Calculated properties

PBE predicts that a (001) slab of rock salt CaS (Fm-3m, No. 225) (8.5 Å thin film) has an electron affinity of 2.1 eV.
LDA gives a (110) slab of cubic diamond (C) (3.8-Å-thick slab passivated with hydrogen) an electron affinity of 0.7 eV.
PBEsol predicts that a (11-20) slab of MgZn2S3 (P3m1, No. 156) (7.7 Å thin film) has an electron affinity of 3.5 eV.
r2SCAN gives the (11-20) surface of wurtzite InP (P63mc) (8.3 Å film) an electron affinity of 3.8 eV. When InP (F-43m) is measured, the electron affinity is 4.37 eV (approximate value).
PBEsol predicts that a (100) slab of Ga3As2Sb (Imm2, No. 44) (4.1 Å thin film) has an electron affinity of 3.8 eV.
r2SCAN+D3(BJ) predicts that a freestanding sheet of ordered W0.5Mo0.5Se2 (C2/m, No. 12) (1 layer thick) has an electron affinity of 3.8 eV.
PBE gives a (11-20) slab of ordered In0.25Ga0.75Sb (R3m, No. 160) (8.9 Å thin film) an electron affinity of 4.0 eV.
PBEsol gives a (010) slab of Cs3Rb3Cl3IBr2 (Cmm2, No. 35) (8.7 Å thin film) an electron affinity of 1.3 eV.
HSE06@PBE gives a (100) slab of Cd2ZnTe3 (Imm2, No. 44) (8.9 Å thin film) an electron affinity of 3.5 eV.
PBE gives the (010) surface of Sr2HfO4 (Pbam) (5.2 Å film) an electron affinity of 1.6 eV.
PBEsol predicts that a (10-10) slab of wurtzite CuI (10.9 Å thin film) has an electron affinity of 3.1 eV. Experimentally, CuI (F-43m) has an electron affinity of 2.1 eV.
PBEsol gives a (100) slab of LaCuOSe (P4/nmm, No. 129) (6.1 Å thin film) an electron affinity of 2.3 eV.
PBE predicts that a (10-10) slab of Mg3Cd3S3Te2Se (P31m, No. 157) (6.5 Å thin film) has an electron affinity of 3.8 eV.
PBEsol predicts that the (010) surface of PbCd4S5 (C2/m) (5.8 Å film) has an electron affinity of 4.7 eV.
PBE gives a (001) slab of tetragonal gamma-LiAlO2 (9.4 Å thin film) an electron affinity of 2.5 eV.
r2SCAN predicts that a (11-20) slab of Cs2O (R-3m, No. 166) (6.4 Å thin film) has an electron affinity of 1.3 eV. Experiment gives Cs2O (R-3m) an electron affinity of 0.6 eV.